{"formula": "MgZnIn4O8", "sg": "R3m", "case": "neutral O interstitial, 28-atom cell, from the pure elements", "xc": "DFT (LDA)", "remark": "doubtful: it includes the strain energy of another functional's geometry", "defect formation energy [eV]": 1.21}
{"formula": "Ga₆PSb₅", "sg": "Pm, monoclinic", "case": "neutral antimony monovacancy (site 2 of 5), vs. pure elements, 24 atoms/cell", "xc": "DFT-HSE06", "remark": "doubtful: it includes the strain energy of another functional's geometry", "defect formation energy [eV]": 2.88}
{"formula": "Zr4GeP2", "sg": "P21/m", "case": "neutral H interstitial, 28-atom cell, from the pure elements", "xc": "r²SCAN+rVV10", "defect formation energy [eV]": -0.89}
{"formula": "YTiAu₆", "sg": "Pmm2, orthorhombic", "case": "neutral gold monovacancy (site 2 of 4), vs. pure elements, 32 atoms/cell", "xc": "r²SCAN+SOC", "remark": "doubtful: it includes the strain energy of another functional's geometry", "defect formation energy [eV]": 1.24}
{"formula": "TaNiGe", "sg": "P6̄2m, hexagonal", "case": "neutral antisite nickel on the tantalum sublattice, vs. pure elements, 27 atoms/cell", "xc": "MACE-MPA-0 (machine-learned potential)", "defect formation energy [eV]": 0.35}
{"formula": "CaSb₃", "sg": "C2/m, monoclinic", "case": "neutral antimony monovacancy (5-fold site), 32-atom simulation cell, Sb-rich chemical potentials", "xc": "DFT-r2SCAN", "defect formation energy [eV]": 0.80}
{"formula": "PtPdAgB", "sg": "R3m, rhombohedral", "case": "neutral antisite palladium on the silver sublattice, vs. pure elements, 28 atoms/cell", "xc": "DFT-PBEsol", "defect formation energy [eV]": 0.21}
{"formula": "ScZrCu4Ga2", "sg": "P-6m2", "case": "neutral Sc-on-Ga antisite, 32-atom cell, from the pure elements", "xc": "DFT-r2SCAN", "defect formation energy [eV]": 1.30}